Computed values

| Crystal | System | Functional | Remark | Result |
|---|---|---|---|---|
| Te-doped tetragonal ZrO₂ (P42/nmc) with 3.12% of the cation sites substituted | zero stress, one Zr₃₁TeO₆₄ special quasirandom structure (SQS) | r2SCAN+rVV10 | - | effective coordination number (ECN) of Te 4.8; average length of bonds to Te 2.083 angstrom; effective coordination number (ECN) of Zr 6.6; average length of bonds to Zr 2.154 angstrom; effective coordination number (ECN) of O 3.3; average length of bonds to O 2.152 angstrom |
| Si dangling bond back-bonded to two O atoms and one Si atom near the SiO₂/Si₀.₇₅Ge₀.₂₅(110) interface (Si₀.₇₅Ge₀.₂₅ strained to Si) | 1.4 Å into the amorphous SiO2 from interface 1, total charge +1, reaction: Si-H + H on an anion → bare Si + H2 | HISS | one path at one site in one model; the same calculation in HSE06 missed its lab check | forward activation energy 0.56 eV; ETS − EFS 0.41 eV; energy difference between final and initial states, E_f − Ei 0.15 eV |
| gas-phase reaction Co(acac)3 + H2 → CoH(acac)2 + Hacac | acac: acetylacetonato | PBE0-D3(BJ) | not checked against measurements; oxidative addition wasn't searched | single-step enthalpy barrier at 298 K from separated reactants 163.8 kJ/mol; ΔS_act at 298 K, 1 bar (one step, reactants at infinite separation) -80 J/(mol K) |
| single P-for-Ta substitution 3.3 Å deep in the N-terminated ε-TaN(101̄1) slab | - | RPBE on rescaled rev-vdW-DF2 geometries | the same calculation in rev-vdW-DF2 missed its lab check on pure metals | ΔE for host + PH₃(g) → host with P in place of one Ta + 3/2 H₂(g) + Ta(s) 4.19 eV |
| (CH₃)₃CN on Si-terminated tetragonal MoSi₂(112) in the presence of preadsorbed nitrogen (7.3 × 10¹⁴ atoms/cm²) | surface cell area 1.24 nm² | RPBE//rev-vdW-DF2 | the same calculation in rev-vdW-DF2 missed its lab check on clean surfaces; the surface itself rearranges; an adsorbed state may be short-lived; the layer has a lower arrangement that the search missed; may include a further rebuilding of the surface | energy of formation from CH₄(g), NH₃(g) and H₂(g) 3.91 eV; change in adsorption energy relative to the clean surface (positive = weaker binding) 0.33 eV |
| amorphous InGaZnO4 with 6.9 OH per nm² | C atom (in C6H15O3Si; bonded to 2 H, O and C; C-O 1.44 Å, C-C 1.51 Å; one of 2 alike) of the adsorbed product of the step O-H* + Si(OEt)4 → O-Si(OEt)3* + EtOH, coverage 0.86 per nm² | HSE06 ΔSCF on r2SCAN+rVV10 geometries | not checked against measurements; one small patch, and a learned potential made the glass; the surface is metastable, as it has a lower form; the product may have lower forms | core-level C 1s binding-energy shift (relative to C bonded to 2 H, O and C in gaseous Si(OEt)4) -0.43 eV |
| the gas-phase reaction Al(CH3CH(CH3)O)(CH3)2 + Si(O)(OSiH3)3 → Al(CH3C(CH3)O)(CH3)2 + Si(OH)(OSiH3)3 | second reactant: a molecular model of a non-bridging oxygen, which is an Si-O radical; surface modeled: silica | PBE0-D3(BJ)//ωB97X-D3(BJ) | not checked against measurements; the pair has a much lower bound form, so the molecule may stay on the site instead | enthalpy of reaction at 298 K -127.1 kJ/mol |
| clean InN(10-10) | reaction Mg (adatom) + In (top layer) → Mg (top layer) + In (adatom) (an adatom's exchange into the top layer), 1.61 nm² cell | transition-state theory on RPBE//r2SCAN+rVV10 | not checked against measurements | log10 of the rate constant in s⁻¹ at 400 °C 7.2; log10 of the rate constant in s⁻¹ at 550 °C 8.2; log10 of the rate constant in s⁻¹ at 700 °C 9.0 |
| reaction Mo(C6H6)(CO)3* + O* → Mo(CO)3* + cyclo[CH(O)CHCHCHCHCH]* on Mo(110) | - | r2SCAN+rVV10//rev-vdW-DF2 | this method puts whole depositions too far uphill | reaction energy at infinite separation of the adsorbed species 1.06 eV |
| isolated system of one neutral krypton atom and one neutral barium atom | state: lowest found, energy reference: free atoms | scalar-relativistic r2SCAN | not checked against measurements | two-body interaction energy at 0.8 Å separation 600.4 eV; two-body interaction energy at 0.9 Å separation 386.2 eV; two-body interaction energy at 1 Å separation 260.9 eV; two-body interaction energy at 1.1 Å separation 182.1 eV; two-body interaction energy at 1.2 Å separation 129.0 eV; two-body interaction energy at 1.3 Å separation 92.15 eV |
| the reactant complex of the gas-phase ligand exchange Nb(CH3)3Cl2 + SiH2Cl2 → Nb(CH3)2Cl3 + SiH2ClCH3 | singlet | ωB97X-D3(BJ) | - | S − S(separated reactants) at 298 K and 1 bar -144.0 J/(mol K); sum of Hirshfeld charges on the atoms of the first reactant -0.01 e |
| gas-phase electron-impact dissociative ionization e + POBr₃ → POBr₂⁺ + Br + 2e | - | r2SCAN-D4//ωB97X-D3(BJ) | not checked against measurements | Eth (thermochemical, 0 K) 11.46 eV |